| Formula | Case | Functional | Remark | Result |
|---|---|---|---|---|
| freestanding (112)-oriented tetragonal Hf₀.₅Zr₀.₅O₂ (P42/nmc) thin film with a thickness of 8 cation layers | cations ordered in alternating Hf and Zr planes, 4 H₂O added to each face of the 37 Å² surface cell, Miller indices for a 3.6 × 3.6 × 5.2 Å cell | one-shot HSE06 on r2SCAN+rVV10 orbitals and geometries | this method missed its lab check; it may have no barrier to the lower form; sensitive to the arrangement of H; only metastable; the k-mesh can miss a band edge | ionisation energy (from the bulk band edge, mean of both faces) 7.03 eV |
| unsupported 8-cation-layer (011) slab cleaved from ferroelectric o-ZrO₂ (Pca21) | polar axis [001], O → N on the + face and O → F on the − face, 1 each per 38 Å² | HSE06 on r2SCAN+rVV10 geometries | not checked against measurements; the k-mesh can miss a band edge | ionisation energy (polarization's positive face) 6.70 eV; ionisation energy (polarization's negative face) 6.68 eV; electron affinity (polarization's positive face) 1.89 eV; electron affinity (polarization's negative face) 1.87 eV; theoretical band gap (counting any surface states) 4.81 eV |
| slab model of the monoclinic HfO₂ (001) surface (P21/c, free-standing, 6 cation layers) | adsorbate density 2 HF/26 Å² on each face | HSE06 on r2SCAN+rVV10 geometries | not checked against measurements; sensitive to the arrangement of H; the k-mesh can miss a band edge | ionisation energy (face with the higher vacuum level) 8.80 eV; ionisation energy (face with the lower vacuum level) 8.20 eV; electron affinity (face with the higher vacuum level) 3.02 eV; electron affinity (face with the lower vacuum level) 2.43 eV; theoretical band gap (counting any surface states) 5.78 eV |